HSEsol gives LaYbSe2S [Cmc2_1] (remark: doubtful: it includes the strain energy of another functional's geometry) a ΔE_mix vs. Cmcm LaYbS3 and Cmcm LaYbSe3 of 25.12 meV atom⁻¹.